DFT results

step in which adsorbed CH₃ and adsorbed O react to give adsorbed CH₂ and adsorbed OH on Cu(111)
functional: r²SCAN+rVV10//rev-vdW-DF2
remark: the same calculation in rev-vdW-DF2 missed its lab check
activation energy E_a (reference: reactants adsorbed separately): 1.22 eV